Q: What does HSE06 hybrid DFT give for the (101) surface of Te3SeO8 (space group P-1) (ending in O over O, Se, O, Te (out of Te2O), TeO (out of Te2O), 2 O, O, O and Te, from the bulk band edges)?
A: The electron affinity is 3.07 eV.

Q: What does HSE06 hybrid DFT give for the tetragonal CuGaAl₄Se₈ (103) surface (space group P-42m) (2 Se termination above 2 Al, from the bulk band edges)?
A: The electron affinity is 4.17 eV.

Task: estimate the r2SCAN meta-GGA result for the (001) surface of Sc2Se3 (space group Fddd) (ending in ScSe2 over Sc2Se2, from the bulk band edges).
Answer: electron affinity 4.35 eV

Q: What does HSE06 hybrid DFT give for the orthorhombic Zn₂BeO₃ (010) surface (space group Imm2) (Zn termination above O, from the bulk band edges)?
A: The electron affinity is 3.23 eV.

Task: estimate the r2SCAN meta-GGA result for the orthorhombic BaLaCuS₃ (001) surface (space group Pnma) (Ba termination above S, from the bulk band edges).
Answer: electron affinity 1.91 eV

Q: What does HSE06 hybrid DFT give for the orthorhombic CaBiVO₅ (010) surface (space group Pbca) (Bi termination above O, from the bulk band edges)?
A: The electron affinity is 1.76 eV.

Task: estimate the r2SCAN+rVV10 result for the (21-1) surface of Sb2S3 (space group P21/m) (ending in Sb2S3 over Sb2S3, from the bulk band edges).
Answer: electron affinity 4.11 eV

Q: What does r2SCAN meta-GGA give for the (10-11) surface of Tl6TeO6 (space group R-3) (ending in Tl over TlO, from the bulk band edges)?
A: The electron affinity is 2.74 eV.